Computed values

Within r²SCAN, from the elastic constants, Al₁₀MgO₁₆ [R3m, rhombohedral] is found to have a longitudinal elastic wave velocity of the polycrystalline aggregate of 9.92 km s⁻¹, a polycrystalline transverse sound velocity of 5.57 km s⁻¹ and a Debye temperature θ_D calculated from elastic constants of 866 K.
AlRuCoTi [F4̄3m, cubic] was studied in PBEsol, where its average volume per atom equals 12.8 Å³ per atom.